Simulation summary

With PBEsol, we obtain for substitutional In (In_C) in C (Fd-3m) (in the q = -1 charge state) (remark: from a small supercell, whose images affect the defect strongly) an interatomic separation r(In-C) for the 4 C atoms closest to In of 1.89 Å and a radial force constant kr between In and each of its 4 nearest C neighbours of 29.5 eV/Å².